{"formula": "GaInO4Zn", "sg": "R3m", "case": "S_O center, ordered structure, O site coordinated by 1 Ga and 3 Zn, neutral charge state", "xc": "PBEsol", "remark": "its small supercell probably lowers the symmetry", "shortest S–Zn distance around S (×3) [Å]": 2.22, "stretching force constant between sulfur and each of its 3 nearest zinc atoms [eV/Å²]": 7.1, "distance between S and its nearest Ga neighbour [Å]": 2.28, "S–Ga stretching force constant for the nearest Ga atom [eV/Å²]": 6.9}